Task: estimate the r2SCAN on HSE06 geometries result for an Os dopant on a Zr site in monoclinic zirconium(IV) oxide (charge 0, spin 1, about C1 symmetry, nucleus: O with 1 Os at 1.92 Å and 2 Zr at 2.08 to 2.22 Å, 1.92 Å from the atom with the most spin) (remark: in a test radical the isotropic part was over 25% off the all-electron value).
Answer: a_iso(¹⁷O) -11.6 MHz and ¹⁷O anisotropic hfi parameter (A∥ − a)/2 6.06 MHz

Q: What does r2SCAN on HSE06 geometries give for a complex of a F dopant on an O site and a N dopant on an O site in rutile germanium(IV) oxide (charge +1, spin 1/2, about C2v symmetry, nucleus: O with 3 Ge at 1.88 to 1.92 Å, 2.7 Å from the atom with the most spin, mean of 4 alike) (remark: in a test radical the isotropic part was over 25% off the all-electron value)?
A: The a_iso(¹⁷O) is -1.71 MHz and the ¹⁷O anisotropic hfi parameter (A∥ − a)/2 is -2.84 MHz.

Q: What does hybrid DFT (HSE06) give for a Pt dopant on an Al site in alpha-aluminum(III) oxide in R-3c, no. 167 (charge +2, spin 1/2, about C1 symmetry, nucleus: O with 3 Al at 1.91 to 2.10 Å and 1 Pt at 1.96 Å, 1.96 Å from the atom with the most spin)?
A: The a_iso(¹⁷O) is -2.77 MHz, the ¹⁷O anisotropic hfi parameter (A∥ − a)/2 is -5.51 MHz, the eQV_zz/h at the ¹⁷O nucleus is -6.45 MHz, the EFG asymmetry parameter η is 0.45, the local spin population from Voronoi analysis is 0.026 electrons and the site-projected net spin of p character (PAW sphere) is 0.021 electrons.

Q: What does hybrid DFT (HSE06) give for a complex of a F dopant on an O site and the Y vacancy in cubic yttrium sesquioxide (charge -1, spin 1/2, on the Y site with 6 O at a mean 2.28 Å, about C1 symmetry, nucleus: O with 4 Y at 2.27 to 2.37 Å, 2.76 Å from the atom with the most spin) (remark: this charge is never the stable one)?
A: The a_iso(¹⁷O) is -5.95 MHz, the ¹⁷O anisotropic hfi parameter (A∥ − a)/2 is -7.29 MHz, the eQV_zz/h at the ¹⁷O nucleus is -0.55 MHz, the EFG asymmetry parameter η is 0.61, the local spin population from Voronoi analysis is 0.040 electrons and the atomic s spin population ρs (PAW sphere) is 0.001 electrons.